First-principles data

Ba2YIn2Bi4 (C2/m)
functional: r2SCAN+rVV10
color coordinate L*: 73
a*: 0.00
CIELAB b*: -4
CIELAB chroma C*: 4

CaAu2Bi2 (P2_1/m)
functional: r2SCAN+rVV10
color coordinate L*: 80
a*: 1
CIELAB b*: 0.00
CIELAB chroma C*: 1

Sr3Zn2Sn3 (Cmcm)
functional: DFT-r2SCAN
color coordinate L*: 78
a*: 1
CIELAB b*: -5
CIELAB chroma C*: 6

Ta2Nb6W (P-1)
functional: DFT-r2SCAN
color coordinate L*: 78
a*: 1
CIELAB b*: -1
CIELAB chroma C*: 2

CrMn2SbN (P4/mmm)
functional: DFT-r2SCAN
color coordinate L*: 78
a*: 0.00
CIELAB b*: 5
CIELAB chroma C*: 5

ScZrRuPd (F-43m)
functional: DFT-r2SCAN
color coordinate L*: 74
a*: 0.00
CIELAB b*: 4
CIELAB chroma C*: 4

Sr3Ca2Ag4 (C2/m)
functional: DFT-r2SCAN
color coordinate L*: 85
a*: 1
CIELAB b*: 2
CIELAB chroma C*: 2

Cu2AgZn2Ga2 (C2/m)
functional: DFT-r2SCAN
color coordinate L*: 88
a*: 1
CIELAB b*: 1
CIELAB chroma C*: 2

La6Ir2AsSe3 (C2/m)
functional: r2SCAN+rVV10
color coordinate L*: 65
a*: -3
CIELAB b*: -6
CIELAB chroma C*: 7

YHfAl (P4/nmm)
functional: DFT-r2SCAN
color coordinate L*: 77
a*: 6
CIELAB b*: 6
CIELAB chroma C*: 8

V6InGe (Pm-3)
functional: DFT-r2SCAN
color coordinate L*: 80
a*: -2
CIELAB b*: 1
CIELAB chroma C*: 2

BaCaGa2 (Cmcm)
functional: DFT-r2SCAN
color coordinate L*: 77
a*: -2
CIELAB b*: 5
CIELAB chroma C*: 5

Y2SnGe (P2_1/m)
functional: DFT-r2SCAN
color coordinate L*: 73
a*: -2
CIELAB b*: -1
CIELAB chroma C*: 2

La4Rh7P6 (Im-3m)
functional: DFT-r2SCAN
color coordinate L*: 73
a*: 7
CIELAB b*: 11
CIELAB chroma C*: 13

Sc3P2 (Pnma)
functional: DFT-r2SCAN
color coordinate L*: 61
a*: 3
CIELAB b*: -9
CIELAB chroma C*: 9

CaPd2As2 (P4/nmm)
functional: DFT-r2SCAN
color coordinate L*: 80
a*: 0.00
CIELAB b*: 31
CIELAB chroma C*: 31